First-principles data

Formula  Space group  Functional  Remark  Result  experiment
HfZr3O8  #121  r²SCAN  -  ∂Eg/∂p 4.3 meV/GPa; calculated volumetric deformation potential of the energy gap -0.80 eV; modulus of hydrostatic compression 185 GPa  -
AcAgOS  #129  r²SCAN  -  ∂Eg/∂p 30.8 meV/GPa; calculated volumetric deformation potential of the energy gap -2.24 eV; calculated volume deformation potential of the minimum direct band gap -2.24 eV; modulus of hydrostatic compression 72.5 GPa  -
AgMgCo2F8  #38  r2SCAN+U  -  ∂Eg/∂p 7.7 meV/GPa; calculated volumetric deformation potential of the energy gap -0.82 eV; calculated volume deformation potential of the minimum direct band gap -0.97 eV; d ln M/d ln V 0.03; modulus of hydrostatic compression 107 GPa  -
TaO2F  Imma  r²SCAN  -  ∂Eg/∂p 10.9 meV/GPa; calculated volumetric deformation potential of the energy gap -2.01 eV; calculated volume deformation potential of the minimum direct band gap -2.01 eV; modulus of hydrostatic compression 184 GPa  TaO2F (Pm-3m): bulk modulus = 36 GPa
melilite-type Er2Be2GeO7  -  r²SCAN  4f levels left out  ∂Eg/∂p 28.6 meV/GPa; calculated volumetric deformation potential of the energy gap -4.90 eV; calculated volume deformation potential of the minimum direct band gap -4.90 eV; modulus of hydrostatic compression 171 GPa  -
C10H14MnO9  #2  r2SCAN+rVV10  -  ∂Eg/∂p -168 meV/GPa; calculated volumetric deformation potential of the energy gap 3.60 eV; calculated volume deformation potential of the minimum direct band gap 3.54 eV; d ln M/d ln V 0.01; modulus of hydrostatic compression 21.5 GPa  -
Sr3CaIrO6  R-3c  r²SCAN  -  ∂Eg/∂p -8.7 meV/GPa; calculated volumetric deformation potential of the energy gap 0.98 eV; calculated volume deformation potential of the minimum direct band gap 0.78 eV; d ln M/d ln V 0.07; modulus of hydrostatic compression 113 GPa  -
C40H24F4N2O8Rh2  P-1  r2SCAN+rVV10  -  ∂Eg/∂p -5.2 meV/GPa; calculated volumetric deformation potential of the energy gap 0.05 eV; calculated volume deformation potential of the minimum direct band gap 0.05 eV; modulus of hydrostatic compression 9.7 GPa  -
C2H5ClZn  #61  r2SCAN+rVV10  -  ∂Eg/∂p 40.5 meV/GPa; calculated volumetric deformation potential of the energy gap -0.51 eV; calculated volume deformation potential of the minimum direct band gap -1.35 eV; modulus of hydrostatic compression 12.5 GPa  -
CdZn(SeCN)4  #82  r²SCAN  -  ∂Eg/∂p -114 meV/GPa; calculated volumetric deformation potential of the energy gap 0.83 eV; calculated volume deformation potential of the minimum direct band gap 1.36 eV; modulus of hydrostatic compression 7.3 GPa  -
MgZnTe2  #26  r2SCAN+rVV10  -  ∂Eg/∂p 69.0 meV/GPa; calculated volumetric deformation potential of the energy gap -3.07 eV; calculated volume deformation potential of the minimum direct band gap -3.07 eV; modulus of hydrostatic compression 44.4 GPa  -
AgCuHgGeS4  #82  r²SCAN  -  ∂Eg/∂p 39.1 meV/GPa; calculated volumetric deformation potential of the energy gap -2.68 eV; calculated volume deformation potential of the minimum direct band gap -2.68 eV; modulus of hydrostatic compression 68.6 GPa  -
C9H10N4O4  P-1  r2SCAN+rVV10  -  ∂Eg/∂p -69.7 meV/GPa; calculated volumetric deformation potential of the energy gap 0.89 eV; calculated volume deformation potential of the minimum direct band gap 0.88 eV; modulus of hydrostatic compression 12.8 GPa  -
Cu2FeSiSe4  #121  r²SCAN  -  ∂Eg/∂p -6.3 meV/GPa; calculated volumetric deformation potential of the energy gap 0.45 eV; calculated volume deformation potential of the minimum direct band gap 0.83 eV; d ln M/d ln V 0.14; modulus of hydrostatic compression 71.5 GPa  -
LaYTe3  #63  r2SCAN+rVV10  -  ∂Eg/∂p -50.5 meV/GPa; calculated volumetric deformation potential of the energy gap 2.65 eV; calculated volume deformation potential of the minimum direct band gap 1.74 eV; modulus of hydrostatic compression 52.4 GPa  -
NH4In(HPO3)2  #186  r2SCAN+rVV10  -  ∂Eg/∂p 97.4 meV/GPa; calculated volumetric deformation potential of the energy gap -3.84 eV; calculated volume deformation potential of the minimum direct band gap -3.84 eV; modulus of hydrostatic compression 39.5 GPa  -
CaS3O10  P21/c  r²SCAN  -  ∂Eg/∂p 60.4 meV/GPa; calculated volumetric deformation potential of the energy gap -1.88 eV; calculated volume deformation potential of the minimum direct band gap -1.83 eV; modulus of hydrostatic compression 31.1 GPa  -
Ba3YRu2O9  #194  r²SCAN  -  ∂Eg/∂p 16.8 meV/GPa; calculated volumetric deformation potential of the energy gap -2.19 eV; d ln M/d ln V 0.13; modulus of hydrostatic compression 130 GPa  -
C7H5CuN5O3  #2  r2SCAN+rVV10  -  ∂Eg/∂p -9.3 meV/GPa; calculated volumetric deformation potential of the energy gap 0.13 eV; calculated volume deformation potential of the minimum direct band gap 0.17 eV; d ln M/d ln V 0.04; modulus of hydrostatic compression 13.9 GPa  -
MgScGaO4  #74  r²SCAN  -  ∂Eg/∂p 28.4 meV/GPa; calculated volumetric deformation potential of the energy gap -5.13 eV; calculated volume deformation potential of the minimum direct band gap -5.13 eV; modulus of hydrostatic compression 181 GPa  -
BaCo4InO7  #1  r2SCAN+U  -  ∂Eg/∂p -10.1 meV/GPa; calculated volumetric deformation potential of the energy gap 1.33 eV; calculated volume deformation potential of the minimum direct band gap 1.33 eV; d ln M/d ln V 0.17; modulus of hydrostatic compression 132 GPa  -
CdTe  #181  r2SCAN+rVV10  -  ∂Eg/∂p 64.4 meV/GPa; calculated volumetric deformation potential of the energy gap -3.08 eV; calculated volume deformation potential of the minimum direct band gap -4.97 eV; modulus of hydrostatic compression 47.8 GPa  CdTe (F-43m): pressure slope of the gap = 80 meV/GPa (direct); CdTe (zincblende, F-43m): bulk modulus = 42.4 GPa
CsRb3Br4  #65  r2SCAN+rVV10  -  ∂Eg/∂p 165 meV/GPa; calculated volumetric deformation potential of the energy gap -2.50 eV; calculated volume deformation potential of the minimum direct band gap -2.50 eV; modulus of hydrostatic compression 15.2 GPa  -
Sr2GeSe2S2  P21/m  r2SCAN+rVV10  -  ∂Eg/∂p -44.1 meV/GPa; calculated volumetric deformation potential of the energy gap 1.72 eV; calculated volume deformation potential of the minimum direct band gap 0.23 eV; modulus of hydrostatic compression 38.9 GPa  -
SbAsF8  P21/m  r2SCAN+rVV10  -  ∂Eg/∂p -154 meV/GPa; calculated volumetric deformation potential of the energy gap 2.69 eV; calculated volume deformation potential of the minimum direct band gap 2.12 eV; modulus of hydrostatic compression 17.4 GPa  -
Rb2Mn3Se4  Ibam  r2SCAN+rVV10  -  ∂Eg/∂p -56.3 meV/GPa; calculated volumetric deformation potential of the energy gap 1.57 eV; calculated volume deformation potential of the minimum direct band gap 2.08 eV; d ln M/d ln V 0.17; modulus of hydrostatic compression 27.9 GPa  -
GaRuF6  #148  r²SCAN  -  ∂Eg/∂p -9.4 meV/GPa; calculated volumetric deformation potential of the energy gap 0.42 eV; calculated volume deformation potential of the minimum direct band gap 0.39 eV; d ln M/d ln V 0.13; modulus of hydrostatic compression 44.4 GPa  -
Sr3AsP2  #189  r2SCAN+rVV10  -  ∂Eg/∂p 12.5 meV/GPa; calculated volumetric deformation potential of the energy gap -0.59 eV; calculated volume deformation potential of the minimum direct band gap -1.10 eV; modulus of hydrostatic compression 47.5 GPa  -
FeGa2S4  I-42m  r²SCAN  -  ∂Eg/∂p 10.9 meV/GPa; calculated volumetric deformation potential of the energy gap -0.54 eV; calculated volume deformation potential of the minimum direct band gap -0.59 eV; d ln M/d ln V 0.07; modulus of hydrostatic compression 49.6 GPa  -
C12H10N2O  #7  r2SCAN+rVV10  -  ∂Eg/∂p -115 meV/GPa; calculated volumetric deformation potential of the energy gap 1.41 eV; calculated volume deformation potential of the minimum direct band gap 1.41 eV; modulus of hydrostatic compression 12.3 GPa  -
Ba2HgS5  #62  r2SCAN+rVV10  -  ∂Eg/∂p 0.9 meV/GPa; calculated volumetric deformation potential of the energy gap -0.03 eV; calculated volume deformation potential of the minimum direct band gap -0.09 eV; modulus of hydrostatic compression 35.8 GPa  -
Sr2V3O8(OH)  #11  r2SCAN+U  -  ∂Eg/∂p -3.5 meV/GPa; calculated volumetric deformation potential of the energy gap 0.31 eV; calculated volume deformation potential of the minimum direct band gap 0.31 eV; d ln M/d ln V 0.18; modulus of hydrostatic compression 89.0 GPa  -